HSE06 (relaxed in HSE06) gives F_O in a-InGaZnO4 (cooling rate 3 K/ps) (oxygen site, original nearest neighbors: Zn 1.97 Å, In 2.10 Å, In 2.27 Å, In 2.45 Å) (remark: a learned potential made the glass; not checked against measurements; one site in one model; includes a lasting rearrangement of the glass) a trap depth E_c − E_t (1+/1-) of -0.47 eV.
HSE06 (relaxed in HSE06) gives the N_O defect in a-In-Ga-O (In/Ga = 2/1) (oxygen position formerly bound to one gallium (1.90 Å) and two indium atoms (2.03, 2.18 Å)) (remark: a learned potential made the glass; not checked against measurements, and a related check on crystals missed; the RPA puts such levels lower in energy; one site in one model) a trap depth E_c − E_t (1+/1-) of 0.12 eV.
DD-PBE0 gives O interstitial in amorphous In-Zn-O (In:Zn = 5:1) (site optimized at q = 0 to a peroxide unit, with In neighbors 2.19, 2.20 and 2.64 Å from one O and 2.13 and 2.29 Å from the other) (remark: a learned potential made the glass; not checked against measurements, and a related check on crystals missed; a single hole may be bound too weakly; one site in one model; includes a lasting rearrangement of the glass) a trap depth E_c − E_t (0/1-) of 0.18 eV and a trap level E_t − E_v (0/1-) of 2.36 eV.
HISS predicts that the F_O defect in a-In-Zn-O (In/Zn = 1/1) (at an O position whose bonds measured 1.87 and 1.95 Å to Zn and 2.03 Å to In before the defect was introduced) (remark: a learned potential made the glass; not checked against measurements; one site in one model) has a trap depth E_c − E_t (1+/1-) of -0.17 eV.
HSE gives substitutional N on the B site (N_B) in freestanding monolayer h-BN (remark: the conduction band edge is a weakly bound state; such values missed their lab check) a trap depth E_c − E_t (1+/0) of 4.38 eV and a trap depth E_c − E_t (0/1-) of -0.12 eV.
r²SCAN gives a-In-Ga-Zn-O (In:Ga:Zn = 4:2:3) containing an H_i defect (168-atom supercell, sample 4) (remark: a learned potential made the glass; not checked against measurements; the RPA puts such levels lower in energy) a (+1/-1) CTL below the CBM (minimum-energy site for each charge, hydridic H only at -1) of -1.17 eV and a trap depth below E_C of the (+1/-1) level, with the energetically preferred site taken for each charge of -1.03 eV.
DD-PBE0 predicts that interstitial O in amorphous In-Ga-Zn oxide (In:Ga:Zn = 1:2:1) (at a site where it rests at charge 0 as a peroxide ion, with O bonded to In at 2.14 Å, In at 2.20 Å, and O bonded to Zn at 2.01 Å, Zn at 2.21 Å, In at 2.25 Å) (remark: a learned potential made the glass; not checked against measurements, and a related check on crystals missed; a single hole may be bound too weakly; one site in one model) has a trap depth E_c − E_t (0/1-) of 0.62 eV, a trap depth E_c − E_t (1-/2-) of 1.90 eV, a trap level E_t − E_v (0/1-) of 3.22 eV and a trap level E_t − E_v (1-/2-) of 1.94 eV.
r²SCAN predicts that H interstitial in amorphous In-Ga-O (In:Ga = 1:2) (180-atom supercell, sample 8) (remark: a learned potential made the glass; not checked against measurements; the RPA puts such levels lower in energy) has a (+1/-1) CTL below the CBM (minimum-energy site for each charge, hydridic H only at -1) of -1.04 eV and a trap depth below E_C of the (+1/-1) level, with the energetically preferred site taken for each charge of -0.60 eV.
HSE gives a peroxide defect formed by hole self-trapping (charge state +2) in amorphous In-Ga-Zn-O (In:Ga:Zn = 2:1:2) (on atoms within a few Å of an O site at the top of the valence band, originally bonded to Ga at 1.90 Å, Zn at 1.94 Å, Zn at 2.04 Å, In at 2.11 Å) (remark: a learned potential made the glass; not checked against measurements, and a related check on crystals missed; one site in one model; includes a lasting rearrangement of the glass) a trap depth E_c − E_t (2+/0) of 1.61 eV and a trap level E_t − E_v (2+/0) of 0.79 eV.
r²SCAN predicts that F on O's site in amorphous In-Ga-Zn oxide (In:Ga:Zn = 2:1:3) (at an O site originally bonded to Ga at 1.89 Å, In at 2.09 Å, In at 2.19 Å) (remark: a learned potential made the glass; not checked against measurements; one site in one model; may include the glass's own relaxation; includes a lasting rearrangement of the glass; in a larger cell the conduction band may take its electrons) has a trap depth E_c − E_t (1+/1-) of -1.51 eV.
DD-PBE0 gives N on O's site in amorphous In-Ga-Zn oxide (In:Ga:Zn = 2:3:1) (at an O site originally bonded to Ga at 1.84 Å, Ga at 1.85 Å, In at 2.16 Å) (remark: a learned potential made the glass; not checked against measurements, and a related check on crystals missed; one site in one model) a trap depth E_c − E_t (1+/1-) of 1.82 eV and a trap level E_t − E_v (1+/1-) of 1.93 eV.
HSE gives interstitial O in amorphous In-Ga-Zn oxide (In:Ga:Zn = 3:1:1) (at a site where it rests at charge 0 as a peroxide ion, with O bonded to Zn at 1.96 Å, In at 2.22 Å, In at 2.26 Å, and O bonded to Ga at 2.03 Å, Zn at 2.05 Å, In at 2.59 Å) (remark: a learned potential made the glass; not checked against measurements, and a related check on crystals missed; a single hole may be bound too weakly; one site in one model; a lower form of another sort isn't counted) a trap depth E_c − E_t (0/1-) of 0.54 eV, a trap depth E_c − E_t (1-/2-) of 1.17 eV, a trap level E_t − E_v (0/1-) of 1.68 eV and a trap level E_t − E_v (1-/2-) of 1.05 eV.
r²SCAN gives a-InGaZnO (In:Ga:Zn = 1:1:2) with one O atom replaced by N (at an O position whose bonds measured 1.80 and 1.88 Å to Ga and 1.96 Å to Zn before the defect was introduced) (remark: a learned potential made the glass; not checked against measurements, and a related check on crystals missed; a single hole may be bound too weakly; one site in one model) a trap depth E_c − E_t (1+/0) of 1.26 eV, a trap depth E_c − E_t (0/1-) of 0.58 eV, a trap level E_t − E_v (1+/0) of 0.17 eV and a trap level E_t − E_v (0/1-) of 0.84 eV.